DFT results

| Compound | Symmetry | Case | experiment | Theory | Remark | Average electron effective mass [m_0] |
|---|---|---|---|---|---|---|
| orthorhombic InAlBP<sub>3</sub> | Imm2 | - | - | r²SCAN | - | 0.40 |
| PbZn3SSe3 | Pmm2 | +0.5% uniaxial strain along [010] | - | HSE06 | - | 0.29 |
| monoclinic Mg<sub>2</sub>Zn<sub>5</sub>S<sub>5</sub>Se<sub>2</sub> | Cm | - | - | PBEsol | - | 0.17 |
| cubic Sr<sub>2</sub>HfPtO<sub>6</sub> | Fm-3m | - | - | WC | doubtful | 0.47 |
| rhombohedral Ti<sub>2</sub>Si<sub>5</sub>C<sub>7</sub> | R3m | - | - | r²SCAN | - | 0.52 |
| tetragonal NaAlSe<sub>2</sub> | I-42d | - | - | SCAN+rVV10 | - | 0.24 |
| Rb3NbSe3Te | Cc | - | - | MGGAC | - | 1.19 |
| NaCdI3 | R-3 | - | - | PBEsol+D3(BJ) | - | 0.26 |
| rhombohedral Au<sub>2</sub>AlGaO<sub>4</sub> | R-3m | - | - | HSE12s | - | 0.50 |
| monoclinic YScSe<sub>2</sub>O<sub>6</sub>F<sub>2</sub> | Pm | (010) plane strained biaxially by +1.6% | - | r²SCAN | doubtful | 2.11 |
| orthorhombic SrCaPd<sub>2</sub>O<sub>6</sub> | Amm2 | [010] axis strained uniaxially by -1.6% | - | LAK | doubtful | 1.40 |
| Li4CuBr5 | R3m | - | - | PBEsol | - | 0.33 |
| triclinic C<sub>14</sub>H<sub>4</sub>O<sub>12</sub> | P-1 | - | - | rVV10 | doubtful | 2.95 |
| orthorhombic HCl | Pnma | - | - | HSEsol | - | 0.48 |
| monoclinic Mg<sub>2</sub>TaN<sub>3</sub> | C2/c | - | - | LDA | - | 0.57 |
| ramsdellite-type TiO<sub>2</sub> | - | [010] axis strained uniaxially by +1.5% | unstrained TiO2 (anatase, I41/amd): electron mass 1 m_e (smallest effective mass, slightly oxygen-deficient) | GFN1-xTB (tight binding) | doubtful | 3.63 |
| trigonal PbBi<sub>2</sub>O<sub>6</sub> | P-31m | - | - | rSCAN | - | 0.38 |
| rhombohedral GeNH<sub>6</sub>F | R3m | - | - | PBEsol+D3 | - | 0.54 |
| InGaSSe | - | isolated sheet, isotropic in-plane strain of +0.75% | - | WC | - | 0.31 |
| tetragonal CO<sub>2</sub> | P4<sub>2</sub>/mnm | at 2 GPa | - | LDA | - | 0.97 |
| orthorhombic BaSrSnO<sub>4</sub> | Cmcm | - | - | HLE16 | - | 0.51 |
| monoclinic C<sub>5</sub>H<sub>5</sub>FBrN | P2<sub>1</sub>/m | at 6 GPa | - | r²SCAN+D3(BJ) | - | 1.22 |
| RbCuC2 | P42/mmc | - | - | r²SCAN | - | 0.43 |
| InGaPAs | Pmm2 | -1.6% biaxial strain in the (001) plane | - | r²SCAN | - | 0.07 |
| monoclinic Ag<sub>2</sub>ZnGa<sub>2</sub>S<sub>5</sub> | Cm | (001) plane strained biaxially by -1.5% | - | WC | - | 0.15 |
| orthorhombic CaZn<sub>2</sub>O<sub>3</sub> | Immm | lattice fixed to that of SrZn<sub>2</sub>O<sub>3</sub> | - | PBEsol | - | 0.25 |
| triclinic C<sub>18</sub>H<sub>16</sub>N<sub>2</sub>O<sub>4</sub> | P-1 | at 4.5 GPa | - | EV93 | doubtful | 2.88 |
| Ba2Y2O4IBr | P4mm | - | - | BEEF-vdW | - | 0.62 |
| orthorhombic ZrSSe | Pmn2<sub>1</sub> | - | - | r²SCAN+D3(BJ) | - | 0.68 |
| triclinic C<sub>12</sub>H<sub>4</sub>F<sub>4</sub>Cl<sub>2</sub>Se<sub>2</sub> | P-1 | -1.5% [010] uniaxial strain, lateral dimensions fixed | - | HSE06+D3 | - | 3.31 |
| orthorhombic Al<sub>4</sub>CO<sub>4</sub> | Cmc2<sub>1</sub> | +2% equibiaxial strain in (001), other strain components zero | - | LAK | - | 0.39 |
| rhombohedral Hf<sub>3</sub>TiO<sub>8</sub> | R-3m | - | - | WC | - | 2.30 |